Computed values

PET-MAD-S 1.6+D3(BJ) (machine-learned potential) predicts that Cs3Rb5Pb2Cl12 in R32, No. 155 has a bulk modulus of 17 GPa.

PBE gives the (0 0 1) surface plane of low-temperature covellite (CuS) (21.9 Å thick film) a density of states within about 0.2 eV of the Fermi level of 0.255 states/eV per atom.